MACE-MPA-0 (machine-learned potential) predicts that monoclinic Cd1 Ge1 O4 Zn2 [P2/m] has a softest optical mode frequency at q = 0 (negative if unstable) of -178.4 1/cm. PET-OMat-S (machine-learned potential) gives tetragonal Rh2 Si2 U1 [P4/nmm] a softest optical mode frequency at q = 0 (negative if unstable) of 57.71 1/cm. PET-OMAD-S (machine-learned potential) predicts that hexagonal Ge3 Mg3 Pd2 Ru1 [P-62m] has a softest optical mode frequency at q = 0 (negative if unstable) of 104.5 1/cm. MACE-MPA-0 (machine-learned potential) predicts that tetragonal Ga3 Rh2 Ru1 [P4/mmm] has a softest optical mode frequency at q = 0 (negative if unstable) of 84.84 1/cm. MACE-MPA-0 (machine-learned potential) predicts that LaY5IrSe2 [Amm2] has a softest optical mode frequency at q = 0 (negative if unstable) of 46.32 1/cm. PET-OMAD-S (machine-learned potential) gives orthorhombic Cd1 Mg1 Se3 Zn1 [Imm2] a softest optical mode frequency at q = 0 (negative if unstable) of 44.43 1/cm. PET-OMat-S (machine-learned potential) predicts that CrMn2AuN [P4/mmm] has a softest optical mode frequency at q = 0 (negative if unstable) of 139.8 1/cm. DFT-PBEsol predicts that tetragonal In1 Pd1 Sn4 [P4/mmm] has a softest optical mode frequency at q = 0 (negative if unstable) of 40.07 1/cm.